Simulation summary

According to r2SCAN+rVV10, a W atom (in Cl3W; bonded to 3 Cl, and to 3 Pt of the surface) of the adsorbed product of the step WCl4* → WCl3* + Cl* (earlier: WCl5 dissociates at its bond to Cl) on bare Pt(111) surface (surface coverage 0.94 nm⁻²) (remark: the program warned about the relaxation's electronic state; the product may have lower forms) has a W-Cl bond distance of 2.27 Å, a W–Pt(surf) bond length of 2.55 Å and a Δz above the uppermost heavy atom of the adsorbate-free surface of 2.1 Å.